First-principles data

Q: What does rVV10 give for monoclinic AlPSe3 [#12]?
A: The crystal density is 3.736 g/cm³, the mean nearest-neighbour (NN) spacing is 2.406 Å, the lattice constant a is 17.08 Å, the length of lattice vector b is 3.524 Å, the cell length c is 10.03 Å and the conventional unit cell angle β is 119.8 °.

Task: estimate the DFT (PBEsol) result for trigonal CSn3 [#156].
Answer: crystal density 6.713 g/cm³, mean nearest-neighbour (NN) spacing 2.395 Å, lattice constant a 3.459 Å, cell length c 26.36 Å and first-shell ⟨d⟩ at the Sn site 2.681 Å

Task: estimate the HSE06@PBE result for PbF4 [I4/mmm].
Answer: calculated smallest direct gap 4.074 eV

Task: estimate the DFT (PBEsol) result for orthorhombic Ca2PdNiZn [#44] (at a pressure of 20 GPa).
Answer: calculated band gap 0.00 eV

Task: estimate the r2SCAN+D3(BJ) result for orthorhombic Mg2HgZnTe4 [#25] (biaxial ε_∥ = +0.8%, (100) plane).
Answer: strain energy per atom 0.946 meV per atom and mean biaxial stress (tension positive) 0.586 GPa

Task: estimate the r2SCAN+rVV10 result for rhombohedral Ge2LaNbO6 [#146].
Answer: ΔE_f -2.35 eV atom⁻¹

Q: What does DFT (r2SCAN) give for rhombohedral YScAs2 [#166]?
A: The B_0 is 86 GPa.

Task: estimate the hybrid DFT (HSE06) result for CsInTe2 [I-4m2].
Answer: ΔE_f -0.82 eV atom⁻¹

Task: estimate the SCAN0 result for monoclinic Mg2BeS3 [#9].
Answer: calculated smallest direct gap 5.565 eV

Q: What does BEEF-vdW give for orthorhombic In4SOTe4 [#44] (remark: doubtful)?
A: The direction-averaged hole mass m_h (harmonic mean) is 0.246 m_0.

Q: What does DFT (PBEsol) give for trigonal Y2Zn6Sn [#164]?
A: The lowest optical-branch frequency at the BZ center (negative for an imaginary mode) is 84.29 1/cm, the ab-plane electron-phonon resistivity at room temperature is 35.00 uOhm cm, the phonon-limited resistivity along the c axis at room temperature is 36.41 uOhm cm, the electron-phonon coupling constant λ is 0.632 and the electron mean free path λ (300 K) is 3.834 nm.

Task: estimate the DFT (r2SCAN) result for orthorhombic IrGa [#62].
Answer: crystal density 14.40 g/cm³, mean nearest-neighbour (NN) spacing 2.521 Å, lattice constant a 5.394 Å, length of lattice vector b 4.026 Å, cell length c 5.562 Å and ⟨d⟩ from the Ga site to its 6 NNs 2.577 Å

Q: What does DFT (r2SCAN) give for monoclinic Ag2H6N2IBr [#6]?
A: The ΔE_f is -0.42 eV atom⁻¹.

Q: What does DFT (r2SCAN) give for tetragonal V2Pt3Zn [#123] (+0.75% uniaxial strain parallel to [001])?
A: The lowest optical-branch frequency at the BZ center (negative for an imaginary mode) is 63.94 1/cm.

Task: estimate the DFT (r2SCAN) result for CaSc2Cu3 [P4/mmm].
Answer: atomic volume 18.4 Å3/atom

Task: estimate the DFT (LDA) result for orthorhombic ordered Ge0.25Si0.75 [#59] (biaxial ε_∥ = +1.5%, (001) plane).
Answer: atomic volume 20.7 Å3/atom

Task: estimate the DFT (PBEsol) result for TlNaAg2Se2 [P-3m1].
Answer: lowest optical-branch frequency at the BZ center (negative for an imaginary mode) 39.49 1/cm

Q: What does hybrid DFT (HSE06) give for monoclinic InGaAlSb3 [#9]?
A: The avg. distance from Sb to its 4 NNs is 2.721 Å.

Q: What does HSE06+BSE give for rhombohedral magnesium cyanamide [#166] ((11-20) biaxial strain, ε_∥ = +2%, ε_⊥ = 0)?
A: The lowest direct exciton binding energy is 1.592 eV and the real part of the complex refractive index at 589 nm with excitonic effects is 1.922.

Q: What does DFT (PBEsol) give for monoclinic GaAl5P5As [#8]?
A: The B_0 is 84 GPa.

Task: estimate the PBEsol+DMFT result for tetragonal BaMn2Sb2 [#139] (+1% uniaxial strain parallel to [100]) (remark: not the ground state).
Answer: highest long-lived on-site d-electron moment in the paramagnetic (PM) phase 3.548 Bohr magnetons and maximum short-time (τ = 0) d-shell moment 3.679 Bohr magnetons

Q: What does TASK give for β-strontium cyanamide [#166]?
A: The calculated band gap is 5.82 eV.

Task: estimate the WC result for tetragonal In2SbTe [#123].
Answer: ΔE_f -0.18 eV atom⁻¹

Q: What does DFT (PBEsol) give for CaSrNF [R3m] (remark: doubtful: the cell is unstable against strain in DFT)?
A: The elastic modulus C11 is 121.0 GPa, the elastic modulus C12 is 28.96 GPa, the elastic modulus C13 is 8.09 GPa, the elastic modulus C33 is 124.4 GPa and the elastic modulus C44 is -54.99 GPa.

Task: estimate the DFT (r2SCAN) result for Ga2S2Te [I41md].
Answer: lattice constant a 7.139 Å, cell length c 10.23 Å, crystal density 4.220 g/cm³ and mean nearest-neighbour (NN) spacing 2.350 Å

Task: estimate the DFT (PBEsol) result for orthorhombic MgCdHgS3 [#44].
Answer: electron effective mass 0.13 m_0

Task: estimate the hybrid DFT (HSE06) result for hawleyite (cadmium sulphide) (-0.5% uniaxial strain parallel to [001]).
Answer: calculated smallest direct gap 1.886 eV
In experiments on unstrained CdS (sphalerite, F-43m), the band gap is 2.42 eV (298 K).

Q: What does DD-r2SCANH give for tetragonal CuMgZnAlS4 [#82]?
A: The calculated band gap is 3.91 eV.

Task: estimate the SG4 result for orthorhombic LaRh2ZnIn2 [#66] (remark: doubtful).
Answer: electronic DOS in a window of about ±0.4 eV centered on the Fermi energy 0.677 states/eV per atom

Q: What does hybrid DFT (HSE06) give for Ti3Mo2WB6 [C2]?
A: The calculated band gap is 0.00 eV.

Task: estimate the DFT (r2SCAN) result for orthorhombic Ta3W6NbNi2 [#71].
Answer: lowest optical-branch frequency at the BZ center (negative for an imaginary mode) 109.3 1/cm

Q: What does r2SCAN-L give for tetragonal Sc2S [#129] ((100) biaxial strain, ε_∥ = +1.5%, ε_⊥ = 0)?
A: The electronic DOS in a window of about ±0.2 eV centered on the Fermi energy is 0.795 states/eV per atom, the strain energy per atom is 4.104 meV per atom and the mean biaxial stress (tension positive) is 2.403 GPa.